{"compound": "clean Si-Co-Si trilayer-terminated CoSi₂(111)", "system": "surface Co atom (bonded to 7 Si, and to C of the adsorbate; 0.3 Å below the adsorbate-free surface's top heavy atom) beside reacted W(CO)6 (split into C5O5W (on Co and Si) and CO (on Co)), coverage 0.91 per nm²", "method": "r²SCAN ΔSCF on r²SCAN+rVV10 geometries", "remark": "its lab check passed, but had no case like this; other products may be lower", "cobalt 2p3/2 core-electron binding energy shift (ΔCEBE) from the same level in the substrate [eV]": 0.54, "Co 2p3/2 initial-state shift vs. the substrate line [eV]": 0.63, "relaxation contribution to the Co 2p3/2 chemical shift with respect to the substrate peak [eV]": -0.09}
{"compound": "cubic carbon (C)", "space_group": "No. 227", "system": "substitutional Ag dopant, neutral, 3 unpaired electrons, 1e20 defects/cm³", "method": "r²SCAN + T-matrix and Boltzmann transport", "remark": "this method missed its lab check; leaves out scattering by the defect's spin or reorientation", "lattice thermal conductivity at 300 K with defect scattering from the mass difference only [W/mK]": 537, "phonon thermal conductivity at 300 K with defect-induced force-constant changes but no mass difference [W/mK]": 795}
{"compound": "reaction Ru(Me-amd)2(CO)2* → Ru(Me-amd)(CO)2* + Me-amd* on Ru/Si-terminated CsCl-type RuSi(110)", "system": "Me-amd: N,N'-dimethylacetamidinate", "method": "optB88-vdW//rev-vdW-DF2", "remark": "the same calculation in rev-vdW-DF2 missed its lab check; DFT didn't follow the whole path", "Ea from the adsorbed reactant [eV]": 0.39, "transition-state energy referenced to the vapour-phase reactant [eV]": -0.71}
{"compound": "adsorbed Cu6 cluster on an α-cristobalite SiO₂(101) slab with areal densities of 2.4 nm⁻² for OSi(CH3)3 and 2.4 nm⁻² for OH", "system": "lowest form found, unreacted with the surface", "method": "PBEsol", "remark": "the same calculation in r2SCAN+rVV10 missed its lab check; may include a change of the surface itself; an atom lies within the surface", "E_form per atom (vs. bulk metal) [eV]": 1.67, "Eb = (E_slab + n E_atom − E_cluster/slab)/n [eV]": 2.41, "reaction energy for dissociation into adsorbed fragments of 4 and 2 atoms [eV]": 1.69, "reaction energy for dissociation into adsorbed fragments of 3 and 3 atoms [eV]": 3.10}